First-principles data

Within r2SCAN, the interface between crystalline Hf3NbN4 and a-ZrO2, with 7 O/nm² at the interface (remark: a learned potential made the glass; this method failed its lab check) is found to have an effective work function of 4.362 eV.

Within r2SCAN, the interface between crystalline TiAlC2 and a-ZrO2, with 4.5 O/nm² at the interface (remark: a learned potential made the glass) is found to have a work function of the parted electrode of 5.289 eV.